amorphous InGaZnO4 bearing 6.9 OH groups per square nanometer, surface Ga atom (bonded to 4 O, and to O of the adsorbate; 2.3 Å below the adsorbate-free surface's top heavy atom) beside intact adsorbed MeOH, adsorbate coverage of 0.86 per nm²; r²SCAN ΔSCF on r²SCAN+rVV10 geometries (remark: its lab check passed, but had no case like this; one small patch, and a learned potential made the glass; the surface is metastable, as it has a lower form; at best metastable, as a reacted form is lower); core-level Ga 2p3/2 binding-energy shift (relative to the substrate's own line): 0.55 eV; initial-state part of the Ga 2p3/2 shift (relative to the substrate's own line): 0.29 eV; final-state (screening) part of the Ga 2p3/2 shift (relative to the substrate's own line): 0.26 eV